Calculated properties

Task: estimate the r2SCAN result for substitutional Mg on the Zn site in MnZnS2 in Cm, no. 8 (1/8 substitution).
Answer: net spin moment of the cell 0.000 μB and largest spin moment on one atom 4.098 μB

Q: What does PBEsol give for a neutral Mn antisite on the Bi site (6-fold site) in MnBi2Se4 in P-1, no. 2 (calculated in a cell of 28 atoms) (remark: not the ground state)?
A: The net spin moment of the cell is 24 μB and the largest spin moment on one atom is 4.094 μB.

Q: What does PBE give for Br substituting for S (site 1 of 3) in a sheet of Mo3SeS5 (20% Br) (remark: doubtful)?
A: The net spin moment of the cell is 0.437 μB and the largest spin moment on one atom is 0.092 μB.

Q: What does PBE give for the neutral Br vacancy in ordered CsI0.5Br0.5 in I4/mmm, no. 139 (biaxial ε_∥ = -0.8% on (001), 32 atoms/cell) (remark: doubtful)?
A: The net spin moment of the cell is 0.001 μB and the largest spin moment on one atom is 0.000 μB.

Q: What does LDA give for In substituting for Si in Ge2SiN4 in I-42d (1 in 4)?
A: The net spin moment of the cell is 1 μB and the largest spin moment on one atom is 0.126 μB.

Q: What does PBEsol give for the neutral Nb vacancy in schiavinatoite (BNbO4) (calculated in a cell of 36 atoms)?
A: The net spin moment of the cell is 5 μB and the largest spin moment on one atom is 0.433 μB.

Q: What does LDA give for substitutional C on the N site in wurtzite InN (doped with 5.56% carbon) (remark: doubtful)?
A: The net spin moment of the cell is 0.000 μB and the largest spin moment on one atom is 0.000 μB.

Task: estimate the PBE result for substitutional vanadium on the Ti site in cubic SrTiO3 (doped with 25% vanadium).
Answer: net spin moment of the cell 1 μB and largest spin moment on one atom 0.720 μB